Calculated properties

Calculations on hcp Re (r2SCAN structure) with LAK + Boltzmann transport with a constant mean free path (remark: the same calculation in r2SCAN missed its lab check; the lattice has imaginary phonons at 295 K in one or more functionals) yield an ordinary low-field Hall coefficient RH for B ∥ a at 295 K (negative for electrons) of 0.185 ×10⁻¹⁰ m³/C, a 295 K low-field ordinary Hall coefficient (B along c, electrons negative, holes positive) of 1.19 ×10⁻¹⁰ m³/C and a 295 K ordinary Hall coeff. (low field, avg. over directions, − for electrons, + for holes) of 0.519 ×10⁻¹⁰ m³/C.
With r2SCAN+rVV10//rev-vdW-DF2, we obtain for the reaction CH2C(C)C(CH)CH2* + O* → CH2C(C)C(C)CH2* + OH* on Ru(10-15) (remark: the same calculation in rev-vdW-DF2 missed its lab check) a barrier height from the separately adsorbed reactants of 1.54 eV.